formula  space group  theory  κL along a at 300 K (BTE, r2SCAN) [W/(m K)]  lattice thermal cond. κ_latt ∥ b (T = 300 K, r2SCAN, Boltzmann eq.) [W/(m K)]  κph ∥ c (300 K, BTE, r2SCAN) [W/(m K)]  phonon mean free path at 50% cumulative lattice thermal conductivity at 300 K (BTE, r2SCAN) [nm]  average lattice thermal conductivity κL at 300 K without isotope scattering (Boltzmann transport equation, r2SCAN) [W/(m K)]  four-phonon scattering rate of heat-carrying phonons normalized to their total rate at 300 K (Boltzmann equation, r2SCAN functional) [%]
Al2Si4O10(O2)  P-1, triclinic  r2SCAN+rVV10  26.92  27.77  3.11  38.9  19.89  7.9
MgCd3Se4  I-42m  r2SCAN+rVV10  4.49  4.49  4.28  133.6  4.48  24.0
AgZnGaTe3  Cm  r2SCAN+rVV10  2.70  3.45  2.56  72.3  2.97  24.6
Cu2CdSnSeS3  Cm, monoclinic  r2SCAN  5.85  5.10  5.12  169.8  5.30  18.6
SrZnAsF  P4/nmm  r2SCAN+rVV10  5.42  5.42  3.45  25.8  4.79  7.1
KSrP  Pnma, orthorhombic  r2SCAN  1.50  2.12  2.07  14.7  1.91  14.0
Sr3In2P4  Pnnm, orthorhombic  r2SCAN+rVV10  2.11  2.16  4.70  42.1  3.00  10.7
Y3CuGeSe7  P63  r2SCAN+rVV10  1.52  1.52  1.48  31.5  1.53  7.9
SiSe2  P21/c  r2SCAN+rVV10  0.63  1.29  1.72  14.7  1.25  12.6
double perovskite Ba2ScNbO6  -  r2SCAN  6.96  6.96  6.96  14.6  6.98  8.0
Al2BiAs  I-42d  r2SCAN+rVV10  20.34  20.34  17.18  352.5  19.29  10.7
LaBiO4  C2/c, monoclinic  r2SCAN  5.42  3.72  4.80  28.8  4.38  5.0